Calculated properties

Formula & Symmetry & Method & Energy of mixing from HfSiO4 and HfGeO4 in the F-43m structure [meV/atom] \\
\hline
Hf4Si3GeO16 & P-43m & DFT-PBE & 1.821 \\